Formula & Space group & System & Method & Remark & Result \\
\hline
amorphous SiO2 with one OH group to six Si (modelled as Si36O75H6) & - & reaction Si-O + H2O → Si-OH + H-O of one molecule with one Si-O bond, at one 1.63 Å bond picked for a low transition state, with the attacked Si bonded to 4 O, and the leaving O to 2 Si at an angle of 138° to the bond & r2SCAN+rVV10 & the glass is a bond-switching model & ZPVE contribution to the reactant-complex energy (w.r.t. the infinitely separated molecule and glass) 0.07 eV; zero-point energy (ZPE) contribution to the transition state energy, referenced to the isolated molecule and the empty glass 0.00 eV; ZPE correction to ΔE_rxn (relative to the separated gas molecule and glass) 0.10 eV \\
In-site Hf complexed with added H near the boundary between amorphous Al2O3 and the (001) face of bixbyite In2O3 & - & distance to interface 1: 3.7 Å, bixbyite In2O3 side & r2SCAN meta-GGA & one site in one model; this method missed its lab check & oxygen-hydrogen bond length, charge state +2 0.982 Å; harmonic wavenumber of the O-H stretching vibration for charge state +2 3382 cm-1; O-H stretch wavenumber with anharmonic correction, charge +2 3121 cm-1; harmonic O-D stretch wavenumber at charge state +2 2462 cm-1; anharmonic O-deuterium stretching vibrational frequency in the +2 charge state 2324 cm-1 \\
clean Si0.5Ge0.5(100)-p(2×2) with buckled dimers & - & surface Si atom (bonded to 3 Ge, and to N of the adsorbate; 0.4 Å below the adsorbate-free surface's top heavy atom) beside reacted SiMe2(NMe2)2 (split into C4H12NSi (on Ge and Si) and C2H6N (on Si)), adsorbed at an areal density of 0.82/nm² & HSE06 ΔSCF on r2SCAN+rVV10 geometries & its lab check passed, but had no case like this; one random arrangement of the alloy; other products may be lower & Si 2p3/2 XPS peak position on a binding-energy scale zeroed at the adsorbate-free surface's vacuum level and calibrated with one measured line 104.70 eV; ΔEB(Si 2p3/2) relative to the substrate line 0.47 eV \\
Zr5AgIn3 & P63/mcm, #193 & crystal structure from r2SCAN & r2SCAN+SOC + Boltzmann transport with a constant mean free path & the same calculation in r2SCAN missed its lab check; a component's sign depends on the scattering that is assumed; so anisotropic that a polycrystal's value can lie far from the mean & 295 K ordinary Hall coeff. (low field, B along a, − for electrons, + for holes) 0.647 ×10⁻¹⁰ m³/C; normal Hall coefficient at 295 K in a weak magnetic field parallel to c (negative for n-type conduction) 5.55 ×10⁻¹⁰ m³/C; direction-averaged ordinary low-field Hall coefficient RH at 295 K (negative for electrons) 2.28 ×10⁻¹⁰ m³/C \\
wurtzite Al0.75Sc0.25N with La on 2.08% of the cation sites & - & stress-free, one quasi-random Al35Sc12LaN48 cell, single domain & r2SCAN+rVV10 & this method missed its lab check & piezoelectric tensor component d33 14.5 pm/V; piezoelectric tensor component d31 -5.5 pm/V; piezoelectric tensor component d15 -3.5 pm/V; piezoelectric strain coefficient d33,f of a laterally clamped film, along c 8.89 pm/V \\
N on O's site in amorphous In-Zn oxide (In:Zn = 5:1) & - & at an O site originally bonded to Zn at 1.93 Å, In at 2.10 Å, In at 2.14 Å & HSE06 hybrid DFT & a learned potential made the glass; not checked against measurements, and a related check on crystals missed; one site in one model & ΔE for filling V_O with ½N2 (q = 0 → -1, EF = E_CBM, negative if favorable) 1.31 eV; ΔE for filling V_O with ½N2 (q = +2 → -1, EF = E_CBM, negative if favorable) 2.75 eV \\
gas-phase reaction MoOF4 + Si(NH2)(OSiH3)3 → Mo(OSi(OSiH3)3)(NH2)F4 & - & second reactant: a molecular model of an amino group on oxide; surface modeled: silicon oxynitride & transition-state theory with Eckart tunneling on ωB97M-V//ωB97X-D3(BJ) & not checked against measurements & log10 of the high-pressure-limit rate constant (cm³ molecule⁻¹ s⁻¹) at 100 °C -29.5; log10 of the high-pressure-limit rate constant (cm³ molecule⁻¹ s⁻¹) at 200 °C -26.8; log10 of the high-pressure-limit rate constant (cm³ molecule⁻¹ s⁻¹) at 300 °C -25.0; log10 of the high-pressure-limit rate constant (cm³ molecule⁻¹ s⁻¹) at 400 °C -23.7 \\
gaseous RhCl2Br⁺ & - & quartet, cation of: bromodichlororhodium & ωB97X-D3(BJ) & a ground state's spin is unsure & Rh–Cl distance (center to ligand) 2.128 Å; Rh–Br distance 2.230 Å; bromine–rhodium–chlorine angle 104 degrees; Cl–Rh–Cl interatomic angle 153 degrees \\
monoclinic gallium(III) oxide & - & beryllium–vacancy complex (Be(Ga)–V(Ga)), ground-state configuration along the migration path & r2SCAN meta-GGA & the pair may not be bound; a rival form or path lies close; an unsure charge correction; not checked against measurements & relaxation volume in charge state -4 with the Fermi level at the valence band maximum -1.6 Å3; Ω_rel for q = -4 with EF at the conduction-band minimum -30.4 Å3 \\
isolated slab of 6 cation layers cleaved from bulk rutile TiO2 (P42/mnm) along the (100) plane & - & biaxial strain ε = +2%, bare surfaces & r2SCAN+rVV10 & this method missed its lab check & percent change in the distance between cation planes 1 and 2 with respect to the bulk (counting inward from each surface and averaging the two) -1.1 %; percent change in the distance between cation planes 2 and 3 with respect to the bulk (counting inward from each surface and averaging the two) 2.0 %; percent change in the distance between cation planes 3 and 4 with respect to the bulk (counting inward from each surface and averaging the two) -0.5 % \\
[Zr(OH)3(H2O)3]⁺ in aqueous solution & - & distorted coordination octahedron, total spin 0 & B3LYP-D4/C-PCM with no outer waters & - & highest ν_harm 3834 cm-1 \\
diamond-cubic germanium & - & nickel substitutional (Ni(Ge)), total magnetic moment 2 μB for q = 0 and 1 μB for q = -1 & HSE06 hybrid DFT & the spin is unsure; such energies were too low in their lab check & Eem^vert (e⁻ capture, initial q = 0) 0.54 eV; E_opt (vertical), hole photoionization to the valence band from charge 0 0.25 eV \\
gas-phase DEA reaction GeH3(NH2) + e⁻ → GeH2(NH2) + H⁻ & - & - & B2GP-PLYP-D3(BJ)//ωB97X-D3(BJ) & not checked against measurements & thermodynamic threshold energy at 0 K 2.86 eV \\
the reaction Ti(NH2)Cl4* → TiCl4* + NH2* on N/Ti-terminated TiN(100) & - & - & harmonic transition-state theory on optB88-vdW//rev-vdW-DF2 & the same calculation in rev-vdW-DF2 missed its lab check on barriers & log₁₀ of the forward rate constant kf (s⁻¹) at 200 °C 1.2; log₁₀ of the forward rate constant kf (s⁻¹) at 300 °C 3.2; log₁₀ of the forward rate constant kf (s⁻¹) at 400 °C 4.7; log10 kb (s⁻¹ per site, unit coverages) at 300 °C 2.2 \\
the reactant complex of the gas-phase protolysis Ir(MeCp)(cod) + CH3OH → Ir(CH3O)(cod) + MeCpH & - & singlet; MeCpH: 1-methylcyclopentadiene, cod: 1,5-cyclooctadiene & PBE0-D3(BJ)//ωB97X-D3(BJ) & not checked against measurements & enthalpy at 298 K with respect to the infinitely separated reactants -28.3 kJ mol⁻¹ \\
surface-chlorinated monoclinic HfO2(-111) (Cl coverage: 9.2 atoms/nm²) & - & reaction Hf(Me2amd)* + 3 Cl* → Hf vacancy + HfCl3(Me2amd)(g) (Me2amd = N,N'-dimethylacetamidinate) at a top Hf atom (originally bonded to 4 O and 3 Cl), 1.31 nm² supercell & RPBE//r2SCAN+rVV10 & not checked against measurements; includes the strain of a crowded layer; may include a rearrangement of the surface & desorption energy of the etching product -0.44 eV \\